1. [Rh(H2O)6]³⁺(aq) + C3H3N2⁻(aq) ⇌ [Rh(C3H4N2)(OH)(H2O)4]²⁺(aq) + H2O, ligand, in any protonation state: imidazole: r2SCAN-D4/SMD//B3LYP-D4 with no outer waters (remark: the same calculation in ωB97M-V/SMD missed its lab check; the method's mean absolute error on like measurements is 10.1 log units) log stability constant (log₁₀ K) at 25 °C 36.8
2. Si(100)-p(2×2) (clean, buckled dimers), F atom (bonded to Ta; F-Ta 1.88 Å; one of 3 alike) of intact adsorbed TaF5, θ = 0.85 nm⁻²: PBEsol ΔSCF on r2SCAN+rVV10 geometries (remark: not checked against measurements; partly dissociated, with a bond stretched by over 18%; less sure, as electrons probably drifted into a level that the hole pulls down) F 1s core-electron binding-energy shift relative to molecular TaF5 in the gas phase, F bound to Ta, mean over 5 atoms -2.55 eV
3. amorphous In-Ga-Zn oxide (In:Ga:Zn = 1:1:2), Zn atom (bonded to 4 O; 3.63 Å from the defect) at an O vacancy (charge +2; the missing O was bonded to 2 In, 1 Ga and 1 Zn; nearest metals In at 2.3 Å, Zn at 2.5 Å, Ga at 2.8 Å, In at 2.8 Å and Ga at 3.0 Å): r2SCAN (remark: not checked against measurements; a learned potential made the glass; without the cell's charged background, about 0.2 eV higher per unit of positive charge; with the core hole its sign may differ) Zn 1s binding energy shift in the initial-state approximation, relative to the Zn mean in the pristine film 0.70 eV, Zn 1s BE shift (initial state only, same atom, defective minus pristine) 0.21 eV
4. zb-ZnO:Ga with Ga on 8.33% of cation sites and compensating cation vacancies on 4.17%, zero external stress, random alloy modelled by one Zn42Ga4O48 SQS: r2SCAN (remark: not checked against measurements) E − E_wz 22.1 meV per formula unit
5. cubic CaF2, missing Ca atom complexed with H in an interstitial position (v(Ca)–H(i)), charge -1, C2v symmetry, atom: the defect's H, with 2 F and 1 Ca as neighbours: r2SCAN d(H···F) to the closest acceptor that F–H points towards 1.16 Å, F···F separation in the F–H···F contact with the nearest acceptor that the bond faces 2.26 Å, donor–hydrogen–acceptor angle for F–H and the nearest acceptor it faces (F) 157 °
6. ordered Hf0.5Zr0.5O2 (space group #7), Ga substitutional on Hf complexed with a missing O atom (Ga(Hf)–v(O)), polar orthorhombic phase, Hf and Zr in alternate (001) planes, charge 0, spin 1/2, on the O site with 2 Hf and 1 Zr at a mean 2.11 Å, about C1 symmetry, nucleus: O with 1 Hf at 2.03 Å and 2 Zr at 2.04 to 2.13 Å, 2.75 Å from the atom with the most spin: HSE06 (remark: this charge is never the stable one) ¹⁷O A-tensor eigenvalue of smallest magnitude -19.9 MHz, ¹⁷O principal hyperfine coupling constant (middle by magnitude) -20.0 MHz, largest-magnitude principal value of the ¹⁷O hyperfine tensor -30.1 MHz, core-polarization contribution to the ¹⁷O isotropic hyperfine coupling constant 2.28 MHz
7. luzonite Ga0.75Al0.25As (space group #215), Ru in an interstitial position (Ru(i)), ordered alloy: r2SCAN net atomic charge of Ru from Bader analysis, defect charge state +2 -0.04 e, net atomic charge of Ru from Bader analysis, defect charge state +1 -0.13 e, net atomic charge of Ru from Bader analysis, defect charge state 0 -0.23 e
8. clean Cu(100) single-crystal surface, ordered monolayer of the alcohol C4H10O (R-OH → RO* + ½ H2, R = butyl), 3.94 molecules per square nanometre, with 1 in the computational cell: optB88-vdW on rev-vdW-DF2 geometries (remark: this kind of calculation missed its lab check; such changes were mostly too negative; noisy by about 0.05 eV) work function shift relative to the uncoated surface -1.34 eV
9. uncovered (0001) face of cobalt, C atom (bonded to O and W; one of 3 alike) of intact adsorbed W(CO)6, θ = 1.19 nm⁻²: RPBE ΔSCF on r2SCAN+rVV10 geometries (remark: its lab check passed, but had no case like this; at best metastable, as a reacted form is lower) BE(C 1s) relative to the Fermi edge with single-line experimental calibration 285.57 eV
10. amorphous oxide with a metal composition of In:Ga:Zn = 5:1:6, O atom (bonded to 1 In and 3 Zn; to 1 In and 2 Zn without the defect; 2.71 Å from the defect) at interstitial H (charge -1; as a hydroxyl; nearest metals Zn at 2.3 Å, Zn at 2.4 Å, Zn at 2.5 Å, In at 2.5 Å and Zn at 2.8 Å): r2SCAN (remark: such values missed their lab check; a learned potential made the glass; it may ionize in a larger cell; metals trap two of the electrons, and in HSE06 such forms are almost never as stable as charge +1) NQCC C_Q for ¹⁷O -2.47 MHz, EFG asymmetry parameter η 0.38
11. (101) face of α-cristobalite (SiO2) bearing 4.9 single silanols (≡Si–OH) per square nanometre, reaction O-H* + Si2Cl6 + NH3 → O-Si(SiCl3)Cl2* + NH3·HCl (first ligand exchange; SiCl3 = trichlorosilyl), A_cell = 1.63 nm²: r2SCAN+rVV10 zero-point correction to the co-adsorption energy of both molecules before reaction 0.10 eV
12. regular O site near the amorphous Al2O3/SnO(001) interface, 2.7 Å into the amorphous Al2O3 from interface 1, total charge +1, reaction: O-H → H on another O, sought towards the channel's middle: r2SCAN+rVV10 + harmonic transition-state theory (remark: one path at one site in one model; only H's modes are counted; no tunnelling; not checked against measurements) forward kinetic isotope effect, k_H/k_D, at 125 °C 3.6, forward kinetic isotope effect, k_H/k_D, at 400 °C 2.3, reverse H/D kinetic isotope effect at 125 °C 3.0, reverse H/D kinetic isotope effect at 400 °C 2.1
13. amorphous oxide with a metal composition of In:Ga:Zn = 3:1:1, 42 In atoms, defect-free, melt-quenched sample 6: LAK on r2SCAN geometries (remark: such values missed their lab check, which had only other elements; a learned potential made the glass) ¹¹⁵In C_Q magnitude averaged over all sites 203 MHz, ¹¹⁵In QCC C_Q (mean magnitude over the 18 atoms with an oxygen coordination number of 5) 231 MHz, ¹¹⁵In QCC C_Q (mean magnitude over the 23 atoms with an oxygen coordination number of 6) 177 MHz
14. gaseous TiH(iPr)3, name: hydridotriisopropyltitanium: ωB97M-V//ωB97X-D3(BJ) cation relaxation energy (E_rearranged − E_neutral geometry) -2.95 eV, E(anion, optimized) − E(anion, neutral geometry) -0.45 eV
15. Zn_5 on clean RuAl(110), most favorable adsorption geometry found, cluster unreacted with the surface: r2SCAN+rVV10 (remark: this method missed its lab check; the program warned about an electronic state; the slab's magnetism may be an artefact) cluster binding energy per atom vs. separated adatoms on the surface (positive = bound) 0.17 eV, formation energy per atom with respect to bulk metal -0.48 eV, binding energy per atom relative to free atoms (positive = bound) 2.16 eV, energy cost of dividing into two surface-bound clusters with 3 and 2 atoms 0.01 eV
16. amorphous Ta2O5 with 4.7 OH per nm², etch step *Ta + *OH + HF(g) + NH3(g) → *Ta-F + H2O(g) + NH3(g) (HF turning OH into H2O, with NH3 as the proton's relay), at a site with one Ta that starts bonded to O at 1.88, O at 1.89, O at 1.90, O at 1.91 and O at 2.05 Å, 1.27 nm² cell: r2SCAN+rVV10 (remark: one patch of a glass that a learned potential made; the surface is metastable, as it has a lower form) length of the new tantalum–fluorine bond in the reaction product 1.86 Å
17. Fe at the Σ5 symmetric tilt grain boundary with [001] tilt axis and (210) GB plane in bcc Mo, Mo substitutional site, 1.0 Å off the boundary plane, 1 solute/0.89 nm²: r2SCAN (remark: this method missed its lab check) segregation energy ΔE_seg from a bulk Mo substitutional site (negative if bound) -0.33 eV
18. single Cs atom on suspended single-layer 1T-TiS2 with one V_S in the top face, as adsorbed, incident from above, supercell with 47 atoms in the sheet: r2SCAN+rVV10 work function Φ from the vacuum level on the atom's side 4.57 eV
19. indium gallium oxide (amorphous, 1 In per 5 Ga), Ga atom (bonded to 4 O; 3.59 Å from the defect) (the lower in coupling of 2 such) at an O vacancy holding one H (charge +1; as H on metal; the missing O was bonded to 3 Ga; nearest metals Ga at 1.9 Å, Ga at 2.1 Å, Ga at 2.4 Å, Ga at 3.4 Å and Ga at 3.6 Å): r2SCAN (remark: such values missed their lab check; a learned potential made the glass; includes a lasting rearrangement of the glass; the sign means little, as η is near 1) ⁷¹Ga quadrupolar coupling constant C_Q 19.2 MHz, EFG asymmetry parameter η 0.95
20. the product complex of the gas-phase protolysis Nb(CH3O)5 + HCOOH → Nb(CH3O)4(HCOO) + CH3OH, singlet: ωB97X-D3(BJ) entropy minus the summed entropies of the isolated reactants, all at 1 bar and 298 K -187.1 J/(mol K), Σq_Hirshfeld (atoms of reactant 1) 0.19 e
21. adlayer of NiCp on Ni/Si-terminated NiSi(010) (axes b < a < c), slab cell with a surface area of 1.73 nm²: optB88-vdW//rev-vdW-DF2 (remark: not checked against measurements; the surface itself rearranges; a forced packing, past saturation) mean energy of formation per adsorbate from Ni(s), CH4(g) and H2(g) at 4.0 per nm² 4.92 eV
22. trigonal C1 Ta2 (space group #164), Ge in an interstitial position (Ge(i)): optB86b-vdW on r2SCAN geometries (remark: not checked against measurements; it pushes an atom of C off its site) Ge defect formation energy (reference: elemental bulk Ge) 4.49 eV
23. uncovered (111) face of iridium, band of the antisymmetric C-H stretch of CH3 bonded to Ir (2 modes per cell) at the reacting site before the step Me* → CH2* + H* (earlier: Me is adsorbed alone), 1.0 nm² per periodic cell: rev-vdW-DF2 (remark: such values missed their lab check in r2SCAN+rVV10) intensity-weighted harmonic frequency ΣI_iω_i/ΣI_i 3028 cm⁻¹
24. cubic C (space group #227), In at a substitutional site (In(C)), total magnetic moment 1 μB for q = 0 and 0 μB for q = -1: HISS (remark: such values missed their lab check) vertical optical emission energy, conduction band to defect, charge 0 before capture 3.92 eV, vertical optical transition energy for electron ionization at q = -1 4.34 eV, vertical emission energy for radiative hole capture at charge state -1 1.68 eV, vertical optical ionization energy, hole to the valence band, initial charge state 0 2.10 eV
25. anatase TiO2, Cr(i) diffusion, path: the lowest for long-range travel, charge +3: PBEsol (remark: not checked against measurements) diffusion barrier 0.93 eV
26. HF/Ge(100) at a coverage of 3.1 HF per nm² (starting from the clean p(2×2) buckled-dimer surface), recoil ejection of F from the surface, outermost F coordinated to 1 Ge of the surface, kicked straight out along the normal, lateral cell area 1.28 nm², 0 K: r2SCAN+rVV10 on r2SCAN geometries (remark: the same calculation in r2SCAN missed its lab check on differences between elements' cohesive energies) neutral F removal energy at frozen geometry 4.86 eV
27. the intermediate in the aqueous cleavage of the Si-C bond of Si(OH)2F-CH3 (a cluster model of a low-k organosilicate) by F⁻ with NH4⁺, 3 further explicit waters, etchant at 1 mol/L, its parts already together, associative path; at this point: adduct: ωB97M-V/SMD//B3LYP-D4 Si-C WBO (bond to leaving group) 0.77, IAO net charge q(Si) of the central atom 1.86 e, IAO partial charge of the leaving carbon atom -0.93 e
28. the reaction CHC* → CH* + C* on Si/Ti-terminated C54-TiSi2(131) (axes a < b < c): rev-vdW-DF2 (remark: this method missed its lab check) barrier height from the adsorbed reactant to the transition state 1.41 eV
29. Mg/InP(110) (single adatom, bare surface): rev-vdW-DF2 (remark: the same calculation in r2SCAN+rVV10 missed its lab check on barriers; the adatom is metastable, as it's lower once it enters or rearranges the surface) adatom migration barrier for hopping in the most favorable direction 0.675 eV, surface migration energy by the hopping mechanism, second easiest direction 1.111 eV
30. baddeleyite-type HfO2, C substitutional on O complexed with a Zr substitutional on Hf (C(O)–Zr(Hf)), charge +1, spin 1/2, on the O site with 3 Hf at a mean 2.08 Å, about C1 symmetry, nucleus: C with 1 O at 1.45 Å, 1 Zr at 2.14 Å and 1 Hf at 2.21 Å, part of the defect and with the most spin: DD-PBE0 on HSE06 geometries ¹³C isotropic hyperfine parameter a_iso 90.6 MHz, anisotropic ¹³C HFC A_aniso (A∥ = A_iso + 2A_aniso) 63.2 MHz, spin-up minus spin-down electron count in the atom's Voronoi cell 0.710 electrons
31. the reaction Ru(cymene)(tmm)* → Ru(cyclo[C(C(CH3)2)CHCHC(CH3)CHCH])(tmm)* + H* on Ru(0001) precovered with 10.1 H per nm², 1.59 nm² cell, cymene: p-cymene, tmm: trimethylenemethane: harmonic transition-state theory on RPBE//rev-vdW-DF2 (remark: the search may have missed a lower arrangement of the layer; any barrier to entering the layer is left out; may be too fast, as any rise to the separated fragments isn't counted) log10 γ (reaction probability per gas-phase collision with the surface, no blocking by the layer, 300 °C) -21.6
32. hydroxylated alpha-phase Al2O3 (0001) with 15.3 × 10¹⁴ bridging OH groups per cm², Co atom (in C5H5Co; bonded to 5 C, and to 3 O of the surface) of the adsorbed product of the step O-H* + CoCp2 → O-Co(C5H5)* + CpH, θ = 0.73 nm⁻²: r2SCAN ΔSCF on r2SCAN+rVV10 geometries (remark: not checked against measurements; the program warned about the relaxation's electronic state; the product may have lower forms; less sure, as electrons probably drifted into a level that the hole pulls down; about the mean of a spin-split line; functionals disagree widely; less sure for a transition metal in a compound) Co 2p3/2 chemical shift referenced to Co bonded to 7 C in gaseous cyclopentadienylcobalt dicarbonyl -2.31 eV, final-state (screening) part of the Co 2p3/2 shift (relative to Co bonded to 7 C in gaseous CoCp(CO)2) -0.34 eV